At the rVV10 level, a two-dimensional (2D) nanosheet of GeSbTe3 (P21/m) (2 ML) (remark: doubtful) shows a near-Fermi-level density of states (DOS, window half-width ≈ 0.2 eV) of 0.654 states/eV per atom. According to DFT (PBEsol), Ag3Au8(100) surface (C2/m) (13.2 Å slab) has a near-Fermi-level density of states (DOS, window half-width ≈ 0.2 eV) of 0.275 states/eV per atom. At the DFT (PBEsol) level, AlCuBaSi2(100) surface (I-4m2) (8.7 Å slab) shows a near-Fermi-level density of states (DOS, window half-width ≈ 0.2 eV) of 0.333 states/eV per atom. At the rMS-RPBEl level, Au4Si (C2221) shows a near-Fermi-level density of states (DOS, window half-width ≈ 0.2 eV) of 0.113 states/eV per atom.